First-principles data

interstitial H near the interface of SiO2 on the polar faces of 4H-SiC, 2.0 Å into the amorphous SiO2 from interface 2, the C face, (000-1), of 4H-SiC against SiO2, bonded to 1 O at charge +1, bonded to 1 C at charge -1 by HSE06 hybrid DFT (remark: one site in one model; the H stays a proton, with its electrons on the stack's own atoms; this method missed its lab check) => C-13 A_iso for the atom with the most unpaired spin in the 0 charge state 105.4 MHz